| Compound | System | Functional | Remark | Apparent barrier (transition state vs. separated reactants) [eV] | Activation energy from the adsorbed state [eV] | Reaction energy with the products still adsorbed, referenced to the separated reactants [eV] |
|---|---|---|---|---|---|---|
| amorphous SiO2 with 4.1 OH per nm² | reaction [C6H14Si]H* + RuO4 → [C6H14Si]ORuO2(OH)* at a full inhibitor layer of butyl(dimethylamino)dimethylsilane (bound by SiMe2(nBu)(NMe2) + H* → SiC6H15* + C2H7N; 2.1 per nm²), less one molecule per cell,, 1.45 nm² cell | optB88-vdW//r2SCAN+rVV10 | not checked against measurements; one patch of a glass that a learned potential made; the slab has a lower form | 0.56 | 1.14 | -0.91 |